DFT results

monoclinic Si<sub>2</sub>P<sub>4</sub>O<sub>3</sub>F<sub>2</sub> (space group C2) by hybrid DFT (HSE06) → calculated band-gap energy 1.67 eV
monoclinic SnS<sub>2</sub> (space group Pc) by HSE06+D3 → ΔE<sub>f</sub> -0.45 eV atom⁻¹; vs experimental value: SnS2 (P-3m1): formation enthalpy = -167.4 kJ/mol, or -0.5783 eV/atom (298 K)